RPBE//rev-vdW-DF2 run on the reaction SiI3* → SiI2* + I* on Si-terminated CoSi2(111) (remark: not checked against measurements) finished: energy change of the surface reaction, each species adsorbed on its own = -0.42 eV
RPA+rSE@PBEsol//r2SCAN+rVV10 run on pyridine adsorbed on a free monolayer of MoS2, coverage 0.72 per nm², intact (remark: not checked against measurements) finished: energy of adsorption, negative when adsorption is favorable = -0.45 eV
scalar-relativistic LDA run on an isolated pair of neutral Li and Y atoms, lowest electronic state found, head-on collision, by centre-of-mass energy (remark: not checked against measurements) finished: classical turning point at 1 eV = 1.823 Å, classical turning point at 3 eV = 1.568 Å, classical turning point at 10 eV = 1.274 Å, classical turning point at 30 eV = 1.011 Å, classical turning point at 100 eV = 0.720 Å, classical turning point at 300 eV = 0.4992 Å
transition-state theory on optB88-vdW//r2SCAN+rVV10 (no better than guessing on published processes) run on bare molybdenum(110) versus amorphous SiO2, OH coverage 4.1 nm⁻², initial uptake of tetrakis(dimethylamido)molybdenum after the inhibitor acetylacetone (enol) (100 Pa; a layer with a one-molecule gap in each cell wherever it stays), 10 Pa precursor partial pressure (remark: r2SCAN+rVV10 missed its lab check on sticking probabilities; first steps on ideal surfaces, not a film's selectivity; one patch of a glass that a learned potential made; the slab has a lower form; this approach missed its lab check on selectivity; uptake on Mo(110) may be too high; uptake on SiO2 may be too high) finished: orders of magnitude by which uptake on Mo(110) is faster than on SiO2 at 150 °C = -7.9, orders of magnitude by which uptake on Mo(110) is faster than on SiO2 at 250 °C = -8.2, orders of magnitude by which uptake on Mo(110) is faster than on SiO2 at 350 °C = -8.3
rev-vdW-DF2 run on a parallel bilayer of BN sliding from Ab Bc to Ab Ca stacking, sites lettered from the bottom, anions in capitals (remark: not checked against measurements; sensitive to the choice of valence shells) finished: interlayer binding energy Eb = 20.06 meV Å⁻², potential energy barrier for sliding one layer over the other = 4.18 meV per unit cell, barrier height per unit area along the sliding path = 0.766 meV Å⁻², maximum interfacial shear stress between the sliding layers = 263 MPa
rev-vdW-DF2 run on HCOOH on the bare cobalt (0001) surface, non-dissociative adsorption, θ = 1.19 nm⁻² finished: shortest O(adsorbate)-Co(surface) bond length = 2.05 Å
r2SCAN+rVV10 run on fluorinated β-Ga2O3(010), with 11.6 F per nm², top Ga atom (originally bonded to 3 F and 2 O) carrying 2 I (the surface has 2 F fewer), 1.37 nm² cell (remark: a state may be metastable; the surface is metastable, as it has a lower form) finished: Bader charge of the Ga atom = 1.56 e, Σq_Bader over the ligands = -0.53 e, outward relaxation of the Ga atom = 0.13 Å, length of the shortest bond between Ga and a surface atom = 1.83 Å, no. of Ga-surface bonds left = 2
CCSD(T)//PBE0-D3(BJ) run on gas-phase reaction Ge(NMe2)4 → GeH(NMe2)3 + MeN=CH2 (remark: not checked against measurements) finished: ΔH‡ (298 K), one step = 311.2 kJ/mol
PBEsol on r2SCAN+rVV10 geometries run on unsupported (210) nanosheet of 19 cation layers taken from cubic rock-salt MgO (Fm-3m), clean slab (remark: not checked against measurements) finished: surface formation energy (mean of both faces) = 1.75 J m-2, energy relative to the bulk rock salt (Fm-3m) phase = 225.0 meV per cation, magnitude of the vacuum potential step across the slab = 0.00 eV
r2SCAN+rVV10 run on bare amorphous InGaZnO4, In atom (bonded to 3 C, and to O of the surface) of intact adsorbed InEt3, coverage 0.86 per nm² (remark: one small patch, and a learned potential made the glass; at best metastable, as a reacted form is lower) finished: distance from In to its nearest bonded C neighbour = 2.18 Å, longest In-C bond distance = 2.31 Å, length of the In-O bond to the substrate = 2.25 Å, height relative to the topmost heavy atom of the surface before adsorption = 1.6 Å
PBE0-D3(BJ)//ωB97X-D3(BJ) run on the gas-phase abstraction SiH2Cl2 + H → SiHCl2 + H2 finished: ΔH of reaction at 298 K = -51.7 kJ/mol
ωB97M-V/SMD//B3LYP-D4 with no outer waters run on aqueous half-reaction [Ir(OH)2(H2O)4]²⁺ + H⁺ + e⁻ ⇌ [Ir(OH)(H2O)5]²⁺ (remark: this method missed its lab check; the method's mean absolute error on like measurements is 0.49 V) finished: standard potential E° vs. SHE = 1.34 V
RPBE run on Sb replacing Si at the Σ3 (111)[1-10] symmetrical tilt grain boundary in C1 NiSi2, areal solute density 1/0.88 nm⁻² (remark: not checked against measurements) finished: energy change on moving the solute from a substitutional site in bulk NiSi2 to the most stable segregation site = -1.54 eV
rev-vdW-DF2 run on one F atom filling a single Ti vacancy 4.0 Å beneath the Al-terminated (110) facet of Al3Ti, relaxed F position: off-site (remark: this method missed its lab check on pure metals) finished: F_Ti defect formation energy with chemical potentials fixed by gas-phase HF minus ½ H2 for F and the elemental solid for Ti = 1.53 eV
r2SCAN+rVV10 run on EtSH adsorbed on amorphous Al2O3 with 7.2 OH per nm², non-dissociative adsorption, θ = 0.90 nm⁻² (remark: one small patch, and a learned potential made the glass; the surface is metastable, as it has a lower form) finished: shortest S(adsorbate)-Al(surface) bond length = 2.56 Å
B2GP-PLYP-D3(BJ)//ωB97X-D3(BJ) run on gas-phase ion-pair formation e⁻ + Zr(NHMe)(OMe)3 → Zr(OMe)3⁺ + NHMe⁻ + e⁻ (remark: not checked against measurements) finished: thermochemical threshold Eth(0 K) = 9.36 eV
scalar-relativistic PBE0 run on Y–Pt pair (neutral atoms, isolated), lowest electronic state obtained, classical binary collision, repulsive part of the potential only, energy in the centre-of-mass frame (remark: not checked against measurements) finished: momentum-transfer cross section at 100 eV = 4.93 Å², momentum-transfer cross section at 300 eV = 3.31 Å², momentum-transfer cross section at 1000 eV = 1.95 Å², momentum-transfer cross section at 3000 eV = 1.08 Å²
RPA@PBEsol//r2SCAN+rVV10 run on Me2AlCl on bare Mo(110), non-dissociative adsorption, θ = 0.89 nm⁻² (remark: not checked against measurements; counts from the monomer, though the vapour can be largely dimers; at best metastable, as a reacted form is lower in r2SCAN+rVV10) finished: energy of adsorption, negative when adsorption is favorable = -1.76 eV
r²SCAN run on N on O's site near the interface of amorphous Al2O3 on amorphous InGaZnO4, 0.2 Å into the amorphous InGaZnO4 from interface 1 (remark: one site in one model; a metastable level in HSE06; the glass itself may hold the carrier; includes a wider rearrangement of the stack; the same calculation in HSE06 missed its lab check) finished: ε(+4/+3) − E_VBM, a-InGaZnO4 = 1.10 eV, ε(+3/+2) − E_VBM, a-InGaZnO4 = 0.74 eV
LAK on r2SCAN geometries run on amorphous In-Ga oxide (In:Ga = 1:5), O atom (bonded to 3 Ga; 3.47 Å from the defect) at an O vacancy holding one H (charge +1; as H on metal; the missing O was bonded to 3 Ga; nearest metals Ga at 2.0 Å, Ga at 2.2 Å, Ga at 2.7 Å, Ga at 3.0 Å and Ga at 3.3 Å) (remark: such values missed their lab check; a learned potential made the glass; includes a lasting rearrangement of the glass) finished: ¹⁷O quadrupolar coupling constant C_Q = 4.89 MHz
PBEsol run on phosphorus at the coincidence-lattice interface between the (110) face of Mo and the (0001) face of Ru, solute coverage 1 atom per 1.05 nm², 15:16 coincidence cell, 24.7° rotation, Ru strained 3% and 0.9% (remark: not checked against measurements; an idealized interface, with no sites tried inside the Ru) finished: segregation energy at the preferred site with respect to the substitutional position in bulk Mo (negative = exothermic) = -1.03 eV
ωB97X-D3(BJ) run on reaction MoO2F2(g) + SiH2Cl2(g) → MoO2(SiHCl2)F(g) + HF(g) (remark: a species has a lower, rearranged form) finished: r(Mo–Si) for the bond formed in the first product = 2.54 Å, Mayer bond index for the Mo-Si bond formed in the first product = 0.90, Mo Hirshfeld charge (first product) = 0.87 e
optB86b-vdW run on MoS2/WS2/WS2 trilayer with AbA CaC AbA stacking (bottom to top), site letters run upward, cations lowercase and anions uppercase, layers constrained to equal in-plane lattice constants (remark: not checked against measurements) finished: van der Waals gap between the facing atomic planes of layers 1 and 2 from the bottom = 3.051 Å, van der Waals gap between the facing atomic planes of layers 2 and 3 from the bottom = 3.071 Å
rev-vdW-DF2//r2SCAN+rVV10 run on clean Ru(0001) surface, reaction [C2F3O2]* + HfCl4 → Cl* + [C2F3O2]HfCl3* at a full inhibitor layer of CF3COOH (bound by CF3COOH → C2O2F3* + ½ H2; 6.3 per nm²), less one molecule per cell,, cell footprint 1.57 nm² (remark: not checked against measurements) finished: adsorbed-product state energy with respect to the isolated reactants = -0.57 eV